Calculated properties

| compound | case | theory | remark | result |
|---|---|---|---|---|
| bare Cu(111) | ordered monolayer of the carboxylic acid C13H23F3O2 (R-COOH → RCOO* + ½ H2, R = 12,12,12-trifluorododecyl) | BEEF-vdW on rev-vdW-DF2 geometries | not checked against measurements; a small difference, which magnifies errors | differential reaction energy per molecule from 3.04 to 3.64 molecules/nm² (negative = favorable) -1.3 eV; differential reaction energy per molecule from 3.64 to 4.55 molecules/nm² (negative = favorable) -0.7 eV |
| bare TiN(100) | ordered monolayer of the phosphonic acid C6H7O3P (R-PO(OH)2 → RPO3H* + ½ H2, R = phenyl) | r²SCAN+rVV10 on rev-vdW-DF2 geometries | not checked against measurements; a small difference, which magnifies errors | differential reaction energy per molecule from 3.20 to 3.74 molecules/nm² (negative = favorable) -4.4 eV; differential reaction energy per molecule from 3.74 to 4.48 molecules/nm² (negative = favorable) -3.1 eV |
| Al₂O₃(0001) (α phase, clean surface) | ordered monolayer of the alcohol C4H10O (R-OH → RO* + H*, R = butyl, H* on a surface anion) | optB88-vdW on rev-vdW-DF2 geometries | not checked against measurements; a small difference, which magnifies errors; at one density or more, protons moved, so the layer isn't quite the equation's product; at one density or more, a surface atom has sunk, which raises the work function, and another form may be as low | differential reaction energy per molecule from 2.56 to 3.41 molecules/nm² (negative = favorable) -2.0 eV; differential reaction energy per molecule from 3.41 to 5.11 molecules/nm² (negative = favorable) -1.9 eV |
| clean (1̄11) surface of monoclinic HfO₂ | ordered monolayer of the amine C4H11N (R-NH2 → RNH2*, R = butyl) | optB88-vdW on rev-vdW-DF2 geometries | not checked against measurements; a small difference, which magnifies errors | differential reaction energy per molecule from 2.29 to 4.58 molecules/nm² (negative = favorable) -1.2 eV |
| Ru(0001) (clean surface) | inhibitor layer of (3-aminopropyl)triethoxysilane (bound by APTES → SiC9H22NO3* + ½ H2), lateral cell area: 1.57 nm² | rev-vdW-DF2//r²SCAN+rVV10 | r2SCAN+rVV10 missed its lab check on layers' densities and losses | differential adsorption reaction energy per molecule, 0 → 0.6 molecules/nm² (negative = exothermic) -2.45 eV; differential adsorption reaction energy per molecule, 0.6 → 1.3 molecules/nm² (negative = exothermic) -1.78 eV; differential adsorption reaction energy per molecule, 1.3 → 1.9 molecules/nm² (negative = exothermic) 0.50 eV |
| W(110) (clean surface) | inhibitor layer of bis(dimethylamino)dimethylsilane (bound by SiMe2(NMe2)2 → SiC4H12N* + C2H6N*), lateral cell area: 1.48 nm² | r²SCAN+rVV10 | this method missed its lab check on layers' densities and losses | differential adsorption reaction energy per molecule, 0 → 0.7 molecules/nm² (negative = exothermic) -3.34 eV; differential adsorption reaction energy per molecule, 0.7 → 1.3 molecules/nm² (negative = exothermic) -2.90 eV; differential adsorption reaction energy per molecule, 1.3 → 2 molecules/nm² (negative = exothermic) 1.50 eV |